First-principles data

Q: What does B3LYP give for AlInP2 (space group Cm) (remark: doubtful: it includes the strain energy of another functional's geometry)?
A: The ΔH_mix relative to InP (P63mc) and AlP (P63mc) is 22.73 meV/atom.